Calculated properties

Calculations on TiFePd3Ni3 (space group P-4m2) with SevenNet-l3i5 (machine-learned potential) yield a formation energy of -0.31 eV atom⁻¹. With PBEsol, we obtain for InAl2As2P (space group P3m1) a formation energy of -0.37 eV atom⁻¹. With SevenNet-0 (machine-learned potential), we obtain for ordered Sn0.3Si0.7 (space group Imm2) a formation energy of 0.12 eV atom⁻¹. Calculations on Tl5Sb4Bi (space group I-4m2) with PBEsol (remark: doubtful: it includes the strain energy of another functional's geometry) yield a formation energy of 0.20 eV atom⁻¹. With PBEsol, we obtain for Mg5Zn3Se6Te2 (space group P1) (P1-ordered, unlike-pair fraction 50%) (remark: doubtful: it includes the strain energy of another functional's geometry) a formation energy of -0.89 eV atom⁻¹. Calculations on Cd2SbTaAs4 (space group Pmm2) with PET-OMAD-S+D3(BJ) (machine-learned potential) yield a formation energy of 0.24 eV atom⁻¹. With RPBE, we obtain for Li2TiWO6 (space group R3) (remark: doubtful: it includes the strain energy of another functional's geometry) a formation energy of -2.30 eV atom⁻¹. Calculations on La2CoZrO6 (space group Fm-3m) with PBE (remark: not the ground state; doubtful: the run may have ended in a false, metastable or unconverged electronic or spin state) yield a formation energy of -2.68 eV atom⁻¹. With PET-OMat-S (machine-learned potential), we obtain for CdHgZnTe3 (space group Imm2) a formation energy of -0.35 eV atom⁻¹. With MACE-MPA-0 (machine-learned potential), we obtain for ordered Hf0.25Ti0.75O2 (space group Immm) a formation energy of -3.30 eV atom⁻¹. With PBE+D3(BJ), we obtain for WVS2Se2 (space group P-6m2) a formation energy of -0.76 eV atom⁻¹. Calculations on HfMoN2 (space group P-6) with MACE-MPA-0 (machine-learned potential) yield a formation energy of -0.93 eV atom⁻¹. With PET-OMat-S (machine-learned potential), we obtain for ScCo6InN2 (space group P4/mmm) a formation energy of -0.19 eV atom⁻¹. Calculations on Co3Fe2VO8 (space group R-3m) with PBE+U yield a formation energy of -1.71 eV atom⁻¹. With PET-OMAD-S (machine-learned potential), we obtain for WPtS4 (space group C2/m) (remark: doubtful: it includes the strain energy of another functional's geometry) a formation energy of -0.38 eV atom⁻¹. With PBEsol, we obtain for ordered Sn0.5Ge0.5C6 (space group R3m) a formation energy of 0.84 eV atom⁻¹.